DFT results

Q: What does AM05 give for Ti4C2AsP (P-6m2)?
A: The N(E) within ~0.2 eV of E_F is 0.636 states/eV per atom.